hybrid DFT (HSE06) run on Ga3AlPSb3, (11-20) film, about 8 Å thick (on the ordered crystal's own axes), with As for the outermost Sb finished: computed smallest direct gap = 1.932 eV
PET-OMat-S (machine-learned potential) run on Hf2MoPd in P4/mmm, (110) surface, 9.3 Å film finished: surface energy = 1.87 J/m2
DFT (r2SCAN) run on body-centered cubic Au finished: density of states within about 0.4 eV of the Fermi level = 0.267 states/eV per atom
DFT (r2SCAN) run on Co5Fe2Ni3 in P3m1, no. 156 finished: density of states within about 0.4 eV of the Fermi level = 0.902 states/eV per atom, spin polarisation near the Fermi level = -71.20 %, largest spin moment on one atom = 2.711 μB
DFT (r2SCAN) run on Ag5Sc in F-43m, no. 216 finished: volume = 18.7 Å³/atom
DFT (r2SCAN) run on Ga2In2PdSr in Cmc21, no. 36 finished: transverse speed of sound in a polycrystal = 1.949 km/s, elastic Debye temperature = 229.9 K
hybrid DFT (HSE06) run on AlGa6In5O18 in P1, no. 1 finished: computed band gap = 3.60 eV
hybrid DFT (HSE06) run on Ag3LaSb2 in P-3m1, no. 164 (remark: doubtful: it includes the strain energy of another functional's geometry) finished: formation energy = -0.54 eV/atom
PET-MAD-S 1.6 (machine-learned potential) run on ordered Sn0.5Si0.5C2N4 in P-43m, no. 215 finished: formation energy = 0.05 eV/atom
DD-RSH-CAM run on AsF6H2LiO in Imma, no. 74, manganese-for-lithium substitution, 1 in every 4 substituted (remark: doubtful) finished: computed widest gap near the Fermi level = 5.510 eV
rev-vdW-DF2 run on Mo3S10Ti2 in Cm, no. 8, ultrathin sheet, 1L (remark: doubtful: the gap is so narrow that the bands may be crossed or inverted) finished: computed band gap = 0.04 eV
DFT (LDA) run on CoGaGe in P4/nmm, (100) surface, 5.9 Å film (remark: doubtful: it includes the strain energy of another functional's geometry) finished: surface energy = 1.52 J/m2
HISS+SOC run on IMgSbSe2 in C2/m, no. 12, (0 1 0) face, d_slab = 8.1 Å finished: computed smallest direct gap = 2.497 eV
r2SCAN+SOC run on Ag2In in Cmcm, no. 63, (0 0 1) face, d_slab = 4.8 Å (remark: doubtful: it includes the strain energy of another functional's geometry) finished: surface energy = 0.68 J/m2
hybrid DFT (HSE06) run on Ca2BiF in P21/c, (110) surface, 10.6 Å film finished: mean distance to the nearest neighbour = 2.491 Å, distance between the film's outermost nuclei = 9.067 Å, shortest distance between two atoms = 2.216 Å
DFT (r2SCAN) run on Se3Zr in P21/m, no. 11, cobalt-for-selenium substitution (site 2 of 3), 1 in every 24 substituted (remark: doubtful: the moment doesn't fit the electron count, so bands are partly filled on this k-mesh) finished: computed gap between filled and empty levels = 0.000 eV
DFT (r2SCAN) run on CoHf3 in Cmcm, no. 63, neutral hafnium-site vacancy (14-fold site), 24 atoms per supercell finished: density of states within about 0.4 eV of the Fermi level = 1.080 states/eV per atom
r2SCAN+D3(BJ)-ATM run on In3Ti4 in P63/m, no. 176, (10-11) face, d_slab = 7.8 Å finished: density of states within about 0.2 eV of the Fermi level = 1.110 states/eV per atom
mBEEF run on Ge2O8TaY in I-4, no. 82, neutral germanium-site vacancy (site 2 of 2), 24 atoms per supercell (remark: doubtful) finished: computed widest gap near the Fermi level = 2.316 eV
r2SCAN+rVV10 run on Pd3Sb2 in Ibam, (010) surface, 16.3 Å film finished: density of states within about 0.2 eV of the Fermi level = 0.386 states/eV per atom
DFT (r2SCAN) run on SrRhAuGa2 in P4/nmm finished: density of states within about 0.2 eV of the Fermi level = 0.427 states/eV per atom
hybrid DFT (HSE06) run on CsRb4I5 in Immm, Br substituting for I (site 1 of 3), 1 in 15 finished: lattice constant a = 9.173 Å, lattice constant b = 26.50 Å, lattice constant c = 5.295 Å, mean distance from the doped site to its 6 nearest neighbours = 3.646 Å, change in volume per atom = -1.306 %
BLYP run on IrMg2Zn2 in C2/c, no. 15 finished: density of states within about 0.2 eV of the Fermi level = 0.377 states/eV per atom
PBEsol+DMFT run on delafossite AlCuO2 in R-3m, no. 166, ruthenium-for-aluminum substitution, 1 in every 7 substituted finished: largest lasting moment of a d shell in the paramagnet = 0.915 μB, largest instantaneous moment of a d shell = 1.344 μB